DFT results

Formula	Space group	Method	Result
NaCa2InF8	Pmmm	DFT-r2SCAN	mean Bader charge (Na) 0.91 e; mean Bader charge (Ca) 1.69 e; mean Bader charge (In) 2.22 e; mean Bader charge (F) -0.81 e
Pd15InSn4	P4/mmm	DFT-r2SCAN	mean Bader charge (Pd) -0.29 e; mean Bader charge (In) 0.84 e; mean Bader charge (Sn) 0.88 e